ordered In0.25Al0.75P (P-43m), Y(In), alloy with ordered site occupancies | r²SCAN | nearest-neighbour Y–P distance, charge state 0: 2.67 Å | off-center displacement of Y (charge state 0): 0.02 Å